First-principles data

| crystal | symmetry | case | functional | remark | density of states within about 0.4 eV of the Fermi level [states/eV per atom] |
|---|---|---|---|---|---|
| ScTaRuFe | F-43m | Nb substituting for Ta, 1 in 8 | GGA-PBEsol | doubtful | 0.400 |